HSE06+D3 gives orthorhombic CTe2 in Pbcn (+1.2% biaxial strain in the (001) plane) an atomic volume of 39.3 Å³/atom.

r²SCAN predicts that monoclinic SnAsO4F in C2/m has a harmonic average of the effective mass of holes over crystal directions of 2.653 mₑ.

PBEsol+D3 predicts that monoclinic AsOF in Cc has a theoretical band gap of 4.17 eV.

PET-OMat-S (machine-learned potential) gives cubic PdIn2 in Fm-3m an incompressibility of 71 GPa.

PBEsol predicts that tetragonal MnFeNi4Ga2 in P4/mmm (+1% uniaxial strain along [001]) has an atomic volume of 11.5 Å³/atom.

PET-OMat-S (machine-learned potential) gives hexagonal ZrCrN2 in P-6 (remark: without LO-TO splitting) a highest-frequency Γ mode without LO–TO splitting of 662 1/cm.

PBEsol gives Hf4Fe2IrRh in P4/mmm a theoretical band gap of 0.00 eV.

PET-MAD-S 1.6+D3(BJ) (machine-learned potential) predicts that tetragonal RbBaTeF in P4/nmm (remark: without LO-TO splitting) has a highest-frequency Γ mode without LO–TO splitting of 244 1/cm.

PET-OMat-S (machine-learned potential) predicts that hexagonal VPtGa in P6_3/mmc (remark: not the ground state) has a ΔH_f of -0.48 eV atom⁻¹.

r²SCAN gives orthorhombic TaNiGa in Cmcm an atomic volume of 14.2 Å³/atom.

LDA gives tetragonal PdZn8 in I4/mmm (on the lattice of PdAu8) a DOS within ~0.2 eV of E_F of 0.378 states/eV per atom.

r²SCAN predicts that beta-RbCrCl3 in C2/m has a magnetization M of 0.80 μB per atom.